## TaCoPd (space group Cmcm)
r2SCAN results
absorption of a small sphere in water (400 to 700 nm): 9.0 μm²/μm³
absorption of a small sphere in water (700 to 1350 nm): 3.3 μm²/μm³

## La2Cu4AgSn3 (space group No. 115)
r2SCAN results
absorption of a small sphere in water (400 to 700 nm): 19 μm²/μm³
absorption of a small sphere in water (700 to 1350 nm): 6.4 μm²/μm³

## Sc3InO (space group No. 63)
r2SCAN results
absorption of a small sphere in water (400 to 700 nm): 21 μm²/μm³
absorption of a small sphere in water (700 to 1350 nm): 5.0 μm²/μm³

## Pt3Sb2 (space group No. 72)
r2SCAN results
absorption of a small sphere in water (400 to 700 nm): 15 μm²/μm³
absorption of a small sphere in water (700 to 1350 nm): 4.1 μm²/μm³

## Fe2Si (space group P-62m)
r2SCAN results
absorption of a small sphere in water (400 to 700 nm): 15 μm²/μm³
absorption of a small sphere in water (700 to 1350 nm): 3.6 μm²/μm³

## Ba3CaMg8 (space group No. 160)
r2SCAN results
absorption of a small sphere in water (400 to 700 nm): 30 μm²/μm³
absorption of a small sphere in water (700 to 1350 nm): 4.3 μm²/μm³

## MgTaNi4 (space group F-43m)
r2SCAN results
absorption of a small sphere in water (400 to 700 nm): 12 μm²/μm³
absorption of a small sphere in water (700 to 1350 nm): 4.0 μm²/μm³

## Mg3Ag7In2 (space group I4/mmm)
r2SCAN results
absorption of a small sphere in water (400 to 700 nm): 15 μm²/μm³
absorption of a small sphere in water (700 to 1350 nm): 4.0 μm²/μm³

## PtAlSi (space group No. 216)
r2SCAN results
absorption of a small sphere in water (400 to 700 nm): 32 μm²/μm³
absorption of a small sphere in water (700 to 1350 nm): 2.6 μm²/μm³

## Sc2RhGa3 (space group No. 194)
r2SCAN results
absorption of a small sphere in water (400 to 700 nm): 14 μm²/μm³
absorption of a small sphere in water (700 to 1350 nm): 4.3 μm²/μm³

## Ba2PtCuAl4 (space group Amm2)
r2SCAN results
absorption of a small sphere in water (400 to 700 nm): 23 μm²/μm³
absorption of a small sphere in water (700 to 1350 nm): 7.5 μm²/μm³

## AgNi2AuO4 (space group No. 187)
r²SCAN+U results
absorption of a small sphere in water (400 to 700 nm): 14 μm²/μm³
absorption of a small sphere in water (700 to 1350 nm): 20 μm²/μm³